Calculated properties

| Formula | Space group | Method | Remark | Mixing enthalpy with respect to Ama2 SiC and Ama2 GeC [meV atom⁻¹] |
|---|---|---|---|---|
| SiGeC2 | Ama2 | AM05 | doubtful: it includes the strain energy of another functional's geometry | 29.82 |